Simulation summary

At the harmonic transition-state theory on RPBE//rev-vdW-DF2 level, the reaction Ru(Me-amd)2(CO)2* → Ru(Me-amd)(CO)2* + Me-amd* on Al-terminated RuAl(100) precovered with 14.9 Al per nm² (1.61 nm² cell, Me-amd: N,N'-dimethylacetamidinate) (remark: the surface itself rearranges; the layer is metastable; DFT didn't follow the whole path; may be too fast, as any rise to the separated fragments isn't counted; the reactant is unbound in this method, so this means little) shows a 200 °C forward rate constant, log10(k/s⁻¹) of -3.7, a 300 °C forward rate constant, log10(k/s⁻¹) of -1.0 and a 400 °C forward rate constant, log10(k/s⁻¹) of 0.9. According to r²SCAN+rVV10, the reaction In-O + H2S → In-SH + H-O of one molecule with one In-O bond in amorphous InGaZnO4 network (at one representative 2.13 Å In–O bond, attacked In coordinated by 6 O, leaving O by 1 Ga and 2 In at 98° and 136° to that bond) (remark: this method missed its lab check on reaction energies; a learned potential made the glass; other bonds change too; the search is unsure in glasses with a metal; the molecule falls apart with no barrier) has a reaction Gibbs energy at 25 °C and 1 bar partial pressure of each gas of 2.32 eV, a reaction Gibbs energy at 400 °C and 1 bar partial pressure of each gas of 2.99 eV and a reaction Gibbs energy at 900 °C and 1 bar partial pressure of each gas of 3.85 eV. According to LC-ωPBE-D3(BJ)/SMD//B3LYP-D4, aqueous-phase hydrolysis of the B–N linkage in the cluster B(NH2)(OH)-NHB(NH2)2 modelling boron nitride (pure water, 3 explicit water molecules added, via the associative pathway) (remark: this method missed its lab check) has a ΔG(separated reactants → reactant complex) at 25 °C of 18.5 kJ/mol, a ΔG(INT1, adduct) at 25 °C relative to separated reactants of 75.2 kJ/mol, a relative Gibbs energy of TS2 (3 H transfers, 25 °C, separated reactants = 0) of 77.9 kJ/mol, a G(INT2, adduct) − G(separated reactants) at 25 °C of 3.9 kJ/mol, a Gibbs free energy change for forming the third intermediate (adduct) from the isolated reactants at 25 °C of 23.8 kJ/mol and a ΔG(isolated reactants → H-transfer TS4) at 25 °C of 24.4 kJ/mol. According to ωB97M-V/C-PCM//B3LYP-D4, aqueous Sc-O scission with OH⁻ as the etching species (ScF2(H2O)-OSc(OH)2(H2O) cluster for Sc2O3) (1 M etchant, +3 explicit H2O, hydrolytic cleavage) (remark: this method missed its lab check; the metal has fewer neighbors than in many solids, so may react far more easily than its film; the metal may hold too few waters; ωB97M-V's barriers on metals are below measured ones; forms with a further bridge, which can be much lower, were left out) has a largest free energy barrier at 25 °C measured from the reactants or any preceding minimum of 44.0 kJ/mol and a log10 of the reaction rate per bond in 1/s from the Eyring equation at 25 °C with 1 M etchant of 5.1. According to a collision-limit estimate on CCSD(T)//PBE0-D3(BJ), the gas-phase reaction GeCl3(Me-amd) → GeCl3 + Me-amd (Me-amd: N,N'-dimethylacetamidinato) (remark: not checked against measurements; the program warned about an electronic state) has an upper limit of log10 k∞ (k∞ in s⁻¹) at 200 °C of -16.6, an upper limit of log10 k∞ (k∞ in s⁻¹) at 300 °C of -10.2 and an upper limit of log10 k∞ (k∞ in s⁻¹) at 400 °C of -5.7. At the HISS level, a carbon substitutional on oxygen in corundum (Al2O3) (spin-polarized, total moment 1 μB at charge state -1 and 0 μB at charge state -2, not the lowest-energy structure but a metastable one at charge state -1) (remark: this method missed its lab check) shows an E(2−/−) - E_VBM of 4.92 eV and an E_CBM - E(2−/−) of 4.52 eV. At the r²SCAN ΔSCF on r²SCAN+rVV10 geometries level, a surface Ta atom (bonded to H and 10 Ta, and to Si of the adsorbate; 0.1 Å above the adsorbate-free surface's top heavy atom; Ta-Ta 2.75 to 3.60 Å, Ta-adsorbate Si 2.50 Å) beside reacted SiH3(NiPr2) (split into C6H14NSi (on Ta) and 3 × H (on Ta)) on bare Ta(110) (coverage 0.81 per nm²) (remark: its lab check passed, but had no case like this; other products may be lower) shows a binding energy of the Ta 4f7/2 photoemission line (zero at the Fermi level, calibrated using one measured line) of 21.85 eV, a ΔBE(Ta 4f7/2) vs. the substrate peak of 0.28 eV, an initial-state contribution to the Ta 4f7/2 core-level shift relative to the substrate peak of 0.29 eV and a Ta 4f7/2 final-state shift vs. the substrate line of -0.01 eV. At the harmonic transition-state theory on r²SCAN+rVV10//rev-vdW-DF2 level, the reaction AlCpI2* → AlCpI* + I* on Al/Cu-terminated η2-CuAl(001) (axes b < c < a) (remark: the same calculation in rev-vdW-DF2 missed its lab check on barriers; an adsorbate has partly split; the barrier may be too low, as DFT didn't follow the whole path) shows a log10 kb (s⁻¹ per site, unit coverages) at 300 °C of 12.3. At the HSE06 on r²SCAN geometries level, a Zn atom (bonded to 4 O; 3.80 Å from the defect) at an O vacancy (charge 0; the missing O was bonded to 3 In; nearest metals In at 1.9 Å, In at 2.0 Å, In at 2.6 Å, Ga at 2.7 Å and Ga at 3.2 Å) in a-InGaZnO (In:Ga:Zn = 2:1:3) (remark: such values missed their lab check; a learned potential made the glass; the sign means little, as η is near 1) shows an electric quadrupole interaction constant C_Q(⁶⁷Zn) of -16.2 MHz. According to r²SCAN, an O atom (bonded to 2 In and 1 Ga at 1.84 to 2.13 Å) in In-Ga-O in the amorphous phase (In:Ga at. ratio 2:1) (pristine, quenched model 7) (remark: such values missed their lab check; a learned potential made the glass) has a ¹⁷O quadrupolar coupling constant C_Q of 4.26 MHz and a ηQ of 0.46. At the r²SCAN on r²SCAN+rVV10 geometries level, 2H-stacked MoSe2 (P63/mmc) in which bromine substitutes for 2.08% of the selenium atoms (impurity density 6.7×10²⁰ cm⁻³) (bulk layered compound, periodic impurities in the neutral charge state, lattice vectors from r2SCAN+rVV10 before doping, SOC off) (remark: not checked against measurements) shows an E(lowest split CBM level, doped) − E_CBM(undoped) of -0.128 eV, a fraction of conduction-band-edge spectral weight in the lowest of the split levels of 43 %, a shift of the second-lowest split CBM level upon doping of -0.016 eV and a spectral weight of the second-lowest level of the split conduction band edge of 45 %. At the RPBE on rescaled rev-vdW-DF2 geometries level, Zr substituting for one Rh atom in the first layer of the Rh(100) surface (remark: the same calculation in rev-vdW-DF2 missed its lab check on pure metals) shows a reaction energy ΔE for host + Zr(s) → Zr-substituted host + Rh(s) of -2.38 eV and an E_seg (vs. equivalent site 3.7 Å deep, negative when this site is preferred) of -0.40 eV. According to HSE06, the complex formed by a lanthanum substitutional on hafnium and a niobium substitutional on hafnium in m-HfO2 (charge -1, spin 1/2, about C1 symmetry, nucleus: O with 1 Nb at 2.04 Å and 2 Hf at 2.07 to 2.12 Å, 2.04 Å from the atom with the most spin) (remark: the sign means little, as η is near 1) has a CQ(¹⁷O) of 1.74 MHz and a quadrupolar asymmetry parameter ηQ of 0.98. At the HSE06 ΔSCF on r²SCAN+rVV10 geometries level, a surface O atom (bonded to H and Si, and to Al of the adsorbate; donating an H bond to O; level with the adsorbate-free surface's top heavy atom) beside the adsorbed product of the step O-H* + AlMe3 → O-AlMe2* + CH4 on SiO2(0001) (α-quartz, 9.7 geminal silanols/nm²) (at a coverage of 0.70/nm²) (remark: its lab check passed, but had no case like this; the product may have lower forms) shows an O 1s binding energy (referenced to the vacuum level of the adsorbate-free surface, calibrated to one measured line) of 539.32 eV and a ΔBE(O 1s) vs. the substrate peak of 1.34 eV. At the B3LYP-D4/C-PCM level, the first saddle point along the Ge–Si bond-breaking path for GeH2(SiH3)-SiH3 (SiGe cluster model) + F⁻ in water (4 further explicit waters, etchant at 1 mol/L, direct path with no adduct; at this point: Ge-F forms, Ge-O forms and Ge-Si breaks) shows a length of the Ge–Si bond to the leaving group of 4.103 angstrom and an imaginary-mode frequency νi (magnitude) of 88 cm^-1. According to PBEsol on HSE06 geometries, interstitial Mn in diamond-cubic Ge (Fd-3m) (at the measured lattice, charge +1, spin 2, about C3v symmetry, nucleus: Ge with 4 Ge at 2.45 to 2.53 Å and 1 Mn at 2.46 Å, 2.46 Å from the atom with the most spin) (remark: the isotropic part lacks core polarization) has a ⁷³Ge Fermi contact hyperfine interaction of 8.03 MHz and a ⁷³Ge dipolar hyperfine constant T (A∥ = a_iso + 2T) of 0.75 MHz. According to rev-vdW-DF2, gaseous FePb2(hfac)6 (from the crystal with space group P-1, 1 formula unit per primitive cell, an ordered model of a disordered crystal) has a dipole moment of 0.00 D, a mean Pb-O bond length of 2.420 angstrom and a mean Fe-O bond length of 2.057 angstrom. According to DLPNO-CCSD(T)/CBS//B3LYP-D4 plus ωB97M-V/SMD solvation, the aqueous cleavage of the Si-N bond of Si(OH)3-NH2 (a cluster model of silicon nitride) by H3PO4 (no further explicit waters, etchant at 1 mol/L, associative path) (remark: this method missed its lab check; the change with temperature is unreliable; ωB97M-V's Si-N barriers are far below those from measured etch rates) has a log10 of the reaction rate per bond in 1/s from the Eyring equation at 80 °C with 1 M etchant of 9.8 and a log10 of the reaction rate per bond in 1/s from the Eyring equation at 160 °C with 1 M etchant of 10.6. At the r²SCAN on HSE06 geometries level, the complex formed by a carbon substitutional on oxygen and a silicon substitutional on zirconium in baddeleyite (ZrO2) (charge -1, spin 1/2, on the O site with 4 Zr at a mean 2.21 Å, about C1 symmetry, nucleus: O with 3 Zr at 2.03 to 2.13 Å, 2.71 Å from the atom with the most spin) (remark: this charge is never the stable one) shows a CQ(¹⁷O) of -1.19 MHz and an atomic spin population (Voronoi partitioning) of 0.017 electrons. According to DD-PBE0 on HSE06 geometries, the complex formed by gallium on the arsenic site and an oxygen substitutional on arsenic in GaAs (charge 0, spin 1/2, about C1 symmetry, nucleus: O with 3 Ga at 1.98 to 2.03 Å, part of the defect, 3.97 Å from the atom with the most spin) has an isotropic ¹⁷O hyperfine constant A_iso of 2.46 MHz, a uniaxial hyperfine constant b of the oxygen-17 nucleus (A∥ = a + 2b) of 0.23 MHz, a CQ(¹⁷O) of 6.20 MHz and an atomic spin population (Voronoi partitioning) of -0.001 electrons. At the RPBE-D3//r²SCAN+rVV10 level, W(CO)6 on the clean rutile TiO2(110) surface (molecular adsorbate, areal density 0.87 nm⁻²) (remark: not checked against measurements; depends on the slab's thickness) shows a ΔE_ads (negative means binding) of -0.67 eV. According to harmonic transition-state theory on rev-vdW-DF2, the reaction Co(tmeda)Cl2* → Co(tmeda)Cl* + Cl* on Si-terminated CoSi2(111) precovered with 6.1 I per nm² (1.49 nm² cell, tmeda: tetramethylethylenediamine) (remark: this method missed its lab check on clean surfaces' barriers; the layer rearranges into a higher form than its reference, and a lower one may exist; the search may have missed a lower arrangement of the layer; any barrier to entering the layer is left out; no saddle, and the path may rise further; may be too fast, as any rise to the separated fragments isn't counted) has a log10 γ (reaction probability per gas-phase collision with the surface, no blocking by the layer, 300 °C) of -9.5. At the DD-RSH-CAM level, argon at an interstitial site in ferroelectric LiNbO3 (#161) (remark: the guest may have taken a host atom's site) shows a nearest-neighbour Ar–Li distance, charge state +4 of 2.27 angstrom, a nearest-neighbour Ar–Li distance, charge state +2 of 2.21 angstrom and a nearest-neighbour Ar–O distance, charge state 0 of 2.41 angstrom. At the RPBE//r²SCAN+rVV10 level, the reaction Si2H6(g) → SiH3* + SiH3* (dissociative adsorption; SiH3 goes to the In atom and SiH3 to the P atom) at two bonded surface atoms (bare In and bare P) on clean cation-polar (A) InP(111)-2×2 surface (surface supercell of 1.80 nm²) (remark: not checked against measurements) shows a binding energy before reaction (negative if bound) of 0.23 eV and an energy of reaction, from isolated reactants to product of 0.28 eV.